crystal  space group  functional  energy above hull [meV/atom]  cohesive energy [eV/atom]  density [g/cm³]  formation energy with spin-orbit coupling [eV/atom]
CsCuTe  C2/m, No. 12  r2SCAN+rVV10  0.0  3.21  5.25  -0.732